DFT results

DFT (r2SCAN) run on Sc₂Ni₄AlSi₃ (scandium nickel aluminum silicide) (P4̄m2), applied [110]–[001] shear of +1.12% finished: DOS near E_F (about ±0.2 eV) = 0.544 states/eV per atom, ΔE vs. the undeformed cell = 0.396 meV atom⁻¹, shearing stress = 0.799 GPa
rMS-RPBEl run on intermetallic TiAu₄ (I4/m) (remark: doubtful: the average over energy may be far from the value at the Fermi level itself, and can even change the other way) finished: DOS near E_F (about ±0.2 eV) = 0.611 states/eV per atom
DFT (PBEsol) run on Zn₆N (zinc nitride) (P3̄1m) finished: DOS near E_F (about ±0.2 eV) = 0.334 states/eV per atom
DFT (PBEsol) run on intermetallic Ta₄AlW₅ (P4/mmm) finished: DOS near E_F (about ±0.2 eV) = 0.725 states/eV per atom, Hill-averaged shear modulus G_H = 90.26 GPa, E_VRH = 241.9 GPa, elastic modulus C11 = 372.5 GPa, elastic modulus C12 = 195.4 GPa, elastic modulus C13 = 180.7 GPa
DFT (r2SCAN) run on intermetallic La₂Ni₂Au (Cmmm), biaxially strained by -2.4% in the (001) plane, cell otherwise fixed finished: DOS near E_F (about ±0.2 eV) = 0.727 states/eV per atom, ΔE vs. the undeformed cell = 15.32 meV atom⁻¹, mean in-plane normal stress in the tension-positive convention = -4.981 GPa
LDA+SOC run on intermetallic Y₂FeAu (P4/mmm), +1.5% isotropic strain within the (001) plane finished: DOS near E_F (about ±0.2 eV) = 0.782 states/eV per atom, largest local magnetic moment (spin contribution) = 0.186 μ_B, maximum magnitude of the site-projected orbital moment = 0.009 μ_B
hybrid DFT (HSE06) run on intermetallic HfPdCuIn (F4̄3m) finished: DOS near E_F (about ±0.2 eV) = 0.258 states/eV per atom, mean Fermi velocity ⟨v_F⟩ = 6.830 10⁵ m/s
MS2 run on Tl₂NbBr₄I₂ (I4/mmm) finished: DOS near E_F (about ±0.2 eV) = 0.924 states/eV per atom
LAK run on BaPbAu₂As₂ (barium lead gold arsenide) (P3̄m1) finished: DOS near E_F (about ±0.2 eV) = 0.131 states/eV per atom
SCAN+rVV10 run on TaMo2Se4Te2 (P3m1) finished: DOS near E_F (about ±0.2 eV) = 0.504 states/eV per atom
DFT (PBEsol) run on intermetallic PrAuAl₃ (I4mm) (remark: doubtful) finished: DOS near E_F (about ±0.2 eV) = 1.739 states/eV per atom
DFT (r2SCAN) run on MnP-type MoAs, applied [001]–[010] shear of +4.5% finished: DOS near E_F (about ±0.2 eV) = 0.547 states/eV per atom, ΔE vs. the undeformed cell = 6.754 meV atom⁻¹, shearing stress = 2.837 GPa
r2SCAN-L run on TaNbVN₃ (tantalum niobium vanadium nitride) (P3m1), +0.5% isotropic strain within the (0001) plane finished: DOS near E_F (about ±0.2 eV) = 0.092 states/eV per atom
DFT-LDA run on BaYPdNiO₅ (P4mm), P = 2.5 GPa finished: DOS near E_F (about ±0.2 eV) = 0.281 states/eV per atom
SCAN run on intermetallic Zr₂IrRu₃ (R3̄m), biaxially strained by +1.5% in the (0001) plane, cell otherwise fixed (remark: doubtful: the average over energy may be far from the value at the Fermi level itself, and can even change the other way) finished: DOS near E_F (about ±0.2 eV) = 1.119 states/eV per atom
DFT (r2SCAN) run on Ti2HfMoC4 (C2/m) finished: DOS near E_F (about ±0.2 eV) = 0.320 states/eV per atom, Hill-averaged shear modulus G_H = 201.6 GPa, E_VRH = 487.1 GPa, ν (Hill average) = 0.208, polycrystalline longitudinal elastic wave velocity v_l = 8.212 km/s, isotropic aggregate V_S = 4.987 km/s
vdW-DF-cx run on VSe₂ (vanadium selenide) (R3m), P = 0.5 GPa finished: DOS near E_F (about ±0.2 eV) = 0.432 states/eV per atom, mean Fermi velocity ⟨v_F⟩ = 1.972 10⁵ m/s, spin polarization near the Fermi level = -56.61 %, largest local magnetic moment (spin contribution) = 0.976 μ_B
DFT (r2SCAN) run on Y4SeS4 (C2/m) finished: DOS near E_F (about ±0.2 eV) = 0.389 states/eV per atom
hybrid DFT (HSE06) run on LiTiPb₂O₆ (lithium titanium lead oxide) (R3), -1.5% uniaxial deformation along [11̄00] finished: DOS near E_F (about ±0.2 eV) = 0.184 states/eV per atom
DFT (PBEsol) run on BaAg₂As₂ (barium silver arsenide) (I4/mmm), P = 1 GPa finished: DOS near E_F (about ±0.2 eV) = 0.401 states/eV per atom
DFT (PBEsol) run on intermetallic TiAg₄Cu₅ (P3m1) (remark: doubtful) finished: DOS near E_F (about ±0.2 eV) = 0.416 states/eV per atom
r2SCAN-L run on Sb₂InSn (P4/mmm), biaxially strained by -3% in the (001) plane, cell otherwise fixed (remark: doubtful: the k-mesh, or the interpolation on it, may be too coarse) finished: DOS near E_F (about ±0.2 eV) = 0.474 states/eV per atom, mean Fermi velocity ⟨v_F⟩ = 9.044 10⁵ m/s
hybrid DFT (HSE06) run on intermetallic CoNi₄Cu₃ (Cmmm) (remark: doubtful: it relaxed to a cell whose proportions differ from the given one's by over 8%) finished: DOS near E_F (about ±0.2 eV) = 0.279 states/eV per atom, spin polarization near the Fermi level = -6.29 %, largest local magnetic moment (spin contribution) = 2.045 μ_B
DFT (PBEsol) run on intermetallic V₄RhPt (F4̄3m), biaxially strained by +3.6% in the (001) plane, cell otherwise fixed finished: DOS near E_F (about ±0.2 eV) = 1.000 states/eV per atom, ΔE vs. the undeformed cell = 46.94 meV atom⁻¹, mean in-plane normal stress in the tension-positive convention = 14.74 GPa